silver(II) sulphate (I4̄, no. 82) was studied in DFT-r2SCAN, where its computed E_gap equals 0.00 eV. Within optB88-vdW, phenacite-type trigermanium tetranitride (pressurized to 5 GPa) is found to have a computed E_gap of 2.15 eV. PbGe₂Te₃ (Cm, no. 8) (+2% (001) biaxial strain, out-of-plane dimension fixed) was studied in DD-r2SCANH, where its computed E_gap equals 0.92 eV. Within DFT-HSE06, the Ru-Pt compound RuPt₂ (Immm, no. 71) is found to have a computed E_gap of 0.00 eV. Within DFT-HSE06, the Y-Sc-Pt compound YScPt (P4/nmm, no. 129) is found to have a computed E_gap of 0.00 eV. PbH2CdO2Cl2 (P3m1) was studied in revM06, where its computed E_gap equals 5.04 eV. Within DFT-HSE06, Hf3TiN4 (I4/mmm) is found to have a computed E_gap of 0.00 eV. the Ti-Au-Zn compound Ti₄AuZn (P4/mmm, no. 123) (constrained to the Ti₄NiZn lattice) was studied in DFT-r2SCAN, where its computed E_gap equals 0.00 eV.